Simulation summary

r2SCAN-D4/SMD//B3LYP-D4 gives the Ge-Ge bond oxidation by aqueous H2SO5 in wet etching of germanium (modeled as a GeH(GeH3)2-GeH3 cluster) (3 further explicit waters, etchant at 1 mol/L, its parts already together, one-step oxidation) (remark: this method missed its lab check) a ΔG_RC relative to isolated reactants (T = 25 °C) of 29.3 kJ/mol, a Gibbs energy of the transition state relative to the separated reactants (2 Ge-O bonds form, Ge-Ge breaks and O-O breaks, 25 °C) of 83.2 kJ/mol and a Gibbs free energy of the product complex relative to the separated reactants at 25 °C of -336.4 kJ/mol.
r2SCAN-D4/SMD//B3LYP-D4 gives the reaction of the SiO2 model cluster Si(OSiH3)2(OH)-OH with two molecules of HF in water that breaks the Si–O bond (3 further explicit waters, etchant at 1 mol/L, its parts already together, associative path) (remark: this method missed its lab check) a ΔG_RC relative to isolated reactants (T = 25 °C) of 18.2 kJ/mol, a G_rel of the Si–F bond-forming, H-transfer transition state TS1 (25 °C, zero at separated reactants) of 54.9 kJ/mol, a ΔG for forming the first intermediate, an adduct, from the separate reactants at 25 °C of 36.6 kJ/mol, a Gibbs free energy of the second intermediate (adduct) relative to the separated reactants at 25 °C of 25.3 kJ/mol, a ΔG(separated reactants → Si-O cleavage TS3) at 25 °C of 35.9 kJ/mol and a Gibbs free energy of the product complex relative to the separated reactants at 25 °C of 1.8 kJ/mol.
r2SCAN-D4/SMD//B3LYP-D4 gives Si nitride Si-N scission by HF (Si(OH)3-NHSiH3 cluster, aqueous phase) (no further explicit waters, etchant at 1 mol/L, associative path) (remark: this method missed its lab check) a ΔG_RC relative to isolated reactants (T = 25 °C) of 1.4 kJ/mol, a G_rel of the Si–F bond-forming, H-transfer transition state TS1 (25 °C, zero at separated reactants) of 44.7 kJ/mol, a free energy ΔG of the reaction intermediate referenced to infinitely separated reactants (adduct, 25 °C) of -45.6 kJ/mol, a G_rel(TS2) at 25 °C (Si–N bond rupture, isolated reactants = 0) of -35.4 kJ/mol and a Gibbs free energy of the product complex relative to the separated reactants at 25 °C of -68.5 kJ/mol.
PBE0-D3(BJ)/SMD//B3LYP-D4 predicts that the cleavage by aqueous H3PO4 of the Si–O bond in the PSG cluster model SiF3-OPO(OH)2 (3 further explicit waters, etchant at 1 mol/L, associative path) (remark: this method missed its lab check) has a ΔG_RC relative to isolated reactants (T = 25 °C) of -13.2 kJ/mol, a Gibbs free energy of the first transition state (Si-O bond formation) relative to the separated reactants at 25 °C of -3.7 kJ/mol, a free energy ΔG of the reaction intermediate referenced to infinitely separated reactants (adduct, 25 °C) of -32.5 kJ/mol, a ΔG(separated reactants → TS2) for Si–O bond cleavage with 2 transfers of H at 25 °C of -1.5 kJ/mol and a Gibbs free energy of the product complex relative to the separated reactants at 25 °C of -27.9 kJ/mol.
PBE0-D3(BJ)/SMD//B3LYP-D4 predicts that the aqueous cleavage of the In-As bond of In(OH)2(H2O)-AsH2 (a cluster model of InAs) by acid hydrolysis with H3O⁺ (4 further explicit waters, etchant at 1 mol/L, hydrolysis) (remark: this method missed its lab check; includes the metal's uptake of water; the metal may hold too few waters) has a ΔG_RC relative to isolated reactants (T = 25 °C) of -48.0 kJ/mol, a Gibbs free energy of TS1 relative to the separated reactants (3 H transfers) at 25 °C of 36.9 kJ/mol, a G_rel of the intermediate (bond retained, no new ligand but H₂O on the metal, T = 25 °C, isolated reactants as zero) of 0.6 kJ/mol, a G_rel(TS2) at 25 °C (In–As bond rupture, isolated reactants = 0) of 34.2 kJ/mol and a Gibbs free energy of the product complex relative to the separated reactants at 25 °C of 7.2 kJ/mol.
LC-ωPBE-D3(BJ)/SMD//B3LYP-D4 predicts that the reaction of HF with Ga(OH)2(H2O)–AsH2 (model compound for GaAs) that cleaves the Ga–As linkage in aqueous solution (2 further explicit waters, etchant at 1 mol/L, a path on which the metal first binds the new group) (remark: this method missed its lab check; includes the metal's uptake of water; the metal may hold too few waters) has a ΔG_RC relative to isolated reactants (T = 25 °C) of -4.9 kJ/mol, a Gibbs energy of the first transition state relative to the separated reactants (Ga-F forms, Ga-O breaks and 2 H transfers, 25 °C) of 35.5 kJ/mol, a relative free energy ΔG of IM1 at 25 °C (bond still intact, new ligand other than water at the metal centre, separated reactants taken as zero) of -19.7 kJ/mol, a ΔG(separated reactants → TS2) at 25 °C with 3 H transfers in TS2 of 42.1 kJ/mol, a free energy of intermediate 2, with the bond unbroken and a new non-aqua ligand on the metal centre, relative to the isolated reactants at 25 °C of 0.5 kJ/mol and a Gibbs free energy of the product complex relative to the separated reactants at 25 °C of -10.1 kJ/mol.
r2SCAN-D4/SMD//B3LYP-D4 predicts that the Ge(OH)3-SiH3 + HF2⁻ + NH4⁺ reaction (aqueous, Ge-Si cleavage, SiGe cluster model) (3 further explicit waters, etchant at 1 mol/L, its parts already together, associative path) (remark: this method missed its lab check) has a ΔG_RC relative to isolated reactants (T = 25 °C) of 5.7 kJ/mol, a Gibbs free energy of the first transition state (Ge-F bond formation) relative to the separated reactants at 25 °C of 34.5 kJ/mol, a free energy ΔG of the reaction intermediate referenced to infinitely separated reactants (adduct, 25 °C) of 20.9 kJ/mol, a ΔG(separated reactants → TS2) for Ge–Si bond cleavage with 2 transfers of H at 25 °C of 147.9 kJ/mol and a Gibbs free energy of the product complex relative to the separated reactants at 25 °C of 4.2 kJ/mol.
ωB97M-V/SMD//B3LYP-D4 gives F⁻-induced In–O bond scission in the In2O3 model cluster InF2(H2O)-OIn(OH)2(H2O) in water (3 further explicit waters, etchant at 1 mol/L, a path on which the metal first binds the new group) (remark: this method missed its lab check; includes the metal's uptake of water; the metal may hold too few waters; forms with a further bridge, which can be much lower, were left out) a ΔG_RC relative to isolated reactants (T = 25 °C) of -63.0 kJ/mol and a Gibbs free energy of the product complex relative to the separated reactants at 25 °C of -42.1 kJ/mol.